DFT results

HSE06 predicts that Ta2Sr3O2N4 (I4/mmm) has a calculated E_gap of 0.20 eV.
HSE06 predicts that SnLa2O2S3 (Pnma) has a calculated E_gap of 2.84 eV.
r2SCAN predicts that Zn5Rh6Cr (Cmmm) has a calculated E_gap of 0.00 eV.
HSE06 predicts that Os2Th (Fd-3m) has a calculated E_gap of 0.00 eV.
HSE06 predicts that PaPS (I4/mmm) has a calculated E_gap of 0.00 eV.
HSE06 gives C26H26O8 (P-1) a calculated E_gap of 3.90 eV.
HSE06 gives AgTl3Cs2F12 (R-3m) a calculated E_gap of 2.52 eV.
r2SCAN+rVV10 predicts that YAgKCl6 (C2) has a calculated E_gap of 0.65 eV.